Computed values

Calculations on CmPS3 in P21/m with r2SCAN yield a formation energy of -1.23 eV/atom.
Calculations on Cu2Pd3Te4 in P-3m1 with r²SCAN+rVV10 yield a formation energy of -0.22 eV/atom.
With r²SCAN+rVV10, we obtain for Bi2NbO5 in P21/c a formation energy of -2.01 eV/atom.
With r²SCAN+U+rVV10, we obtain for BiCuNi2O6 in R-3 a formation energy of -1.00 eV/atom.
Calculations on Bi4Sn3Sr3 in P21/m (spin-restricted) with r2SCAN yield a formation energy of -0.55 eV/atom.
With r2SCAN, we obtain for Bi2CsNa2Y in P-4 a formation energy of -0.72 eV/atom.
With r2SCAN, we obtain for MnScSi in P-62m a formation energy of -0.67 eV/atom.
With r2SCAN, we obtain for SrCu2Sn2Bi4 in P21/m a formation energy of -0.19 eV/atom.
Calculations on GeSiTi in Cmcm with r2SCAN yield a formation energy of -0.47 eV/atom.
With r²SCAN+U, we obtain for Cu2FeRh3O7 in P-1 a formation energy of -0.99 eV/atom.
Calculations on GeHo4Rb4Tc in P21/m with r2SCAN yield a formation energy of -0.21 eV/atom.
Calculations on Ga2HfO5 in C2/c with r2SCAN yield a formation energy of -2.62 eV/atom.